DFT results

GdLiOSe (P4/nmm, tetragonal) | r²SCAN | total magnetic moment per atom: 0.0 μB per atom
NbSbO5 (P-1, triclinic) | r²SCAN | total magnetic moment per atom: 0.0 μB per atom
NiHg3 (P-3m1) | r²SCAN | total magnetic moment per atom: 0.0 μB per atom
Al2Mg21Ba6 (I4/mmm, tetragonal) | r²SCAN (remark: the magnetic order is undecided) | total magnetic moment per atom: 0.0 μB per atom
Al4Zn7Cu6Se16 (I-43m, cubic) | r²SCAN | total magnetic moment per atom: 0.0 μB per atom
Zn3HgSi21P3 (C2/m, monoclinic) | r2SCAN+rVV10 | total magnetic moment per atom: 0.0 μB per atom
GaSc2N (P6_3/mmc, hexagonal) | r²SCAN | total magnetic moment per atom: 0.0 μB per atom
IrGe (Pnma, orthorhombic) | GGA-PBEsol | total magnetic moment per atom: 0.0 μB per atom
Ti2O (Fd-3m, cubic) | r²SCAN (remark: the magnetic order is undecided) | total magnetic moment per atom: 0.0 μB per atom
Ca4As2Se (R-3m, rhombohedral) | r²SCAN | total magnetic moment per atom: 0.0 μB per atom
Ta3CdBaTl3O14 (R-3m, rhombohedral) | GGA-PBEsol | total magnetic moment per atom: 0.0 μB per atom
Mo3Nb2S8Cl2 (R3m, rhombohedral) | HSE06+D3 | total magnetic moment per atom: 0.0 μB per atom
Cd2TeO5 (C2/c, monoclinic) | r²SCAN | total magnetic moment per atom: 0.0 μB per atom
TlCu6Pd25S14 (Cm) | r²SCAN | total magnetic moment per atom: 0.0 μB per atom
CdBaTe2 (I4/mcm, tetragonal) | r2SCAN+rVV10 | total magnetic moment per atom: 0.0 μB per atom
H2TeO4 (P2_1/c, monoclinic) | r2SCAN+D4 | total magnetic moment per atom: 0.0 μB per atom
Zn3Bi2B7N7 (P3, trigonal) | r²SCAN | total magnetic moment per atom: 0.0 μB per atom
Mo7TeO24 (P1, triclinic) | r²SCAN | total magnetic moment per atom: 0.0 μB per atom
HoSc3Se (Pbcm) | r²SCAN (remark: 4f moments left out; the magnetic order is undecided) | total magnetic moment per atom: 0.0 μB per atom
Cu8Bi7P16TeSe48 (C2, monoclinic) | r2SCAN+D4 (remark: the magnetic order is undecided) | total magnetic moment per atom: 0.0 μB per atom
Ga2Cu9Pt4Ir (Cmmm, orthorhombic) | r2SCAN+rVV10 | total magnetic moment per atom: 0.0 μB per atom
Zn4B6O12Te (I-43m, cubic) | r²SCAN | total magnetic moment per atom: 0.0 μB per atom
ZnMg4O5 (C2/m, monoclinic) | r²SCAN | total magnetic moment per atom: 0.0 μB per atom
Ga5As3Te3 (P31m, trigonal) | r²SCAN | total magnetic moment per atom: 0.0 μB per atom